Calculated properties

LAK on r²SCAN geometries predicts that a Zn atom (bonded to 4 O at 1.94 to 2.01 Å) in amorphous InGaZnO4 (cooled at 3 K/ps) (defect-free, quenched sample 3) (remark: such values missed their lab check; a learned potential made the glass) has a quadrupole coupling C_Q of ⁶⁷Zn of 15.9 MHz.